First-principles data

According to DFT (PBEsol), the (010) surface of OsSbSe (space group P21/c) (6.3 Å film) has a surface energy of 1.26 J/m2.